SrNi2Sn2 in C2/m | r²SCAN | permittivity at 633 nm (ε1): -4.9 | permittivity at 633 nm (ε2): 12
Y6Ir2AuTe3 in C2/m | r²SCAN+rVV10 | states at the Fermi level per eV per atom of its element (Y 4d): 0.59 | states at the Fermi level per eV per atom of its element (Ir 5d): 0.091 | states at the Fermi level per eV per atom of its element (Au 5d): 0.022 | states at the Fermi level per eV per atom of its element (Te 5s): 0.016 | states at the Fermi level per eV per atom of its element (Te 5p): 0.11
ZrTi2Zn in P4/mmm | r²SCAN | states at the Fermi level: 0.73 per eV per atom
BaSb2F8 in C2/m | r²SCAN+rVV10 | distance to the next valence band: 0.01 eV